First-principles data

When SnZrO3 (Amm2) ((010) biaxial strain, ε = +0.5%) is calculated with r2SCAN, the mean electron mass is 0.38 m_e.

We ran PBEsol on Ti4MoCu3 (P4/mmm) (under uniaxial strain of -1.6% in the [100] direction) and found that its net moment is 0.22 μB/atom.

We ran MVS on Co4Ga3Ge (R-3m) (same cell size and shape as Co4Ga3Sn) and found that its calculated band gap is 0.00 eV.

We ran rev-vdW-DF2 on HfNbS3Te (P3m1) (+1.5% uniaxial strain along [1-100], other dimensions held) and found that its density of states within about 0.2 eV of the Fermi level is 0.575 states/eV per atom, its energy relative to the unstrained cell is 1.171 meV/atom and its uniaxial stress, positive in tension is 1.540 GPa.

We ran PBEsol on As4GeS8 (F-43m) (at 4.5 GPa) and found that its median energy of the optical transitions is 3.503 eV.

We ran PBEsol on Zn8S5Se2Te (P3m1) (+0.75% biaxial strain in the (0001) plane) and found that its volume is 21.2 Å³/atom.

When Al8P7As (Fmm2) is calculated with r2SCAN, the energy of formation is -0.73 eV/atom.

We ran MACE-MPA-0 (machine-learned potential) on NiCu4Al2 (I4mm) and found that its lowest optical phonon at the zone centre (negative if imaginary) is 103.2 cm⁻¹.

We ran LDA on a two-dimensional crystal of FeCoPI (biaxial strain ε_∥ = +1%) (remark: doubtful) and found that its energy relative to the unstrained cell is 1.948 meV/atom and its mean in-plane stress, positive in tension is 1.034 N/m.

We ran r2SCAN on V2Nb2CN (P3m1) and found that its density is 7.051 g/cm³, its mean distance to the nearest neighbour is 2.078 Å, its lattice constant a is 3.015 Å, its lattice constant c is 9.385 Å and its mean distance from the V site to its 3 nearest neighbours is 2.030 Å.

When InAlSe2 (I-42d) is calculated with HSE06, the mean electron mass is 0.35 m_e.

When Rh4Pt6NiRu (P-1) is calculated with PBEsol, the net moment is 0.08 μB/atom.

When LiVTe2 (P6_3/mmc) is calculated with PBEsol+DMFT, the calculated band gap is 0.25 eV.

When KZnCoH6 (P312) is calculated with PBEsol (remark: without LO-TO splitting), the top optical phonon is 1907 cm-1.

When BaRhO6Cl (P312) is calculated with PBEsol+DMFT, the largest lasting moment of a d shell in the paramagnet is 0.000 μB and the largest instantaneous moment of a d shell is 1.143 μB.

We ran r²SCAN+D3(BJ) on Ge2H8NO2P (P2_1/c) and found that its volume is 11.8 Å³/atom.

We ran r2SCAN on In2AlSb3 (I4/mmm) (under uniaxial strain of +1.5% in the [110] direction) and found that its density of states within about 0.2 eV of the Fermi level is 0.569 states/eV per atom, its energy relative to the unstrained cell is 1.554 meV/atom and its uniaxial stress, positive in tension is 1.309 GPa.

When InGaAl2BAs5 (Cm) is calculated with PET-OMAD-S (machine-learned potential), the volume is 21.6 Å³/atom.

When Bi2SbS4 (Imma) is calculated with PBEsol, the density of states within about 0.4 eV of the Fermi level is 0.330 states/eV per atom, the shear modulus (Hill average) is 14.82 GPa, the Young's modulus (Hill average) is 40.61 GPa, the Poisson's ratio (Hill average) is 0.370, the longitudinal speed of sound in a polycrystal is 3.423 km/s and the transverse speed of sound in a polycrystal is 1.554 km/s.

We ran LDA on Cs3KO8 (C2) (remark: doubtful: it includes the strain energy of another functional's geometry) and found that its energy of formation is -1.22 eV/atom.

When TaCu5 (C2/m) is calculated with MACE-MPA-0 (machine-learned potential), the bulk modulus is 143 GPa.

When Ge8H24N6NiO4 (P-1) is calculated with PBEsol+DMFT, the largest lasting moment of a d shell in the paramagnet is 1.801 μB and the largest instantaneous moment of a d shell is 1.866 μB.

We ran MACE-MPA-0 (machine-learned potential) on Ir2Ni4Ga2C (P4/mmm) and found that its elastic constant C44 is 74.41 GPa, its Poisson's ratio (Hill average) is 0.348, its longitudinal speed of sound in a polycrystal is 4.841 km/s, its transverse speed of sound in a polycrystal is 2.339 km/s and its elastic Debye temperature is 341.7 K.

We ran PBEsol on Sr3In2Cu2O5Se2 (I4/mmm) and found that its energy of formation is -1.73 eV/atom.

When Ag4PbGeSe2Te4 (Cm) is calculated with PET-MAD-S 1.6 (machine-learned potential) (remark: without LO-TO splitting), the top optical phonon is 258 cm-1.

When MnPt7 (Cmmm) (+1.5% biaxial strain in the (001) plane, other dimensions held) is calculated with PBEsol, the mean distance to the nearest neighbour is 2.744 Å, the shortest distance from Pt to its first shell of neighbours is 2.734 Å and the longest distance from Pt to its first shell of neighbours is 2.889 Å.

When VSiC2 (P3m1) (under uniaxial strain of +0.5% in the [11-20] direction) is calculated with r2SCAN, the volume is 10.9 Å³/atom.

We ran r2SCAN on Fe5BGe2 (I4/mcm) ((100) biaxial strain, ε = +2%) and found that its calculated band gap is 0.00 eV.

When Ta4V6SnSi (P-3m1) is calculated with r2SCAN, the volume is 15.3 Å³/atom.

We ran PBEsol on FeGe2 (C2/m) and found that its energy of formation is -0.16 eV/atom.

Experiment gives unstrained Pd2Si (P-62m) a band gap of 0 eV (a metal, no gap). When Pd2Si (P-62m) (+1.5% axial strain along [11-20] at fixed cross-section) is calculated with PBEsol, the calculated band gap is 0.00 eV.

We ran MACE-MPA-0 (machine-learned potential) on FeOF (P4_12_12) (remark: not the ground state) and found that its volume is 12.4 Å³/atom.